crystal & space group & case & functional & result \\
\hline
NiCoFe$_{2}$ & P2/m & - & LDA & magnetic moment 1.86 μB per atom \\
GeGaSbTe$_{4}$ & - & atomically thin sheet & LDA & calculated band gap 0.00 eV \\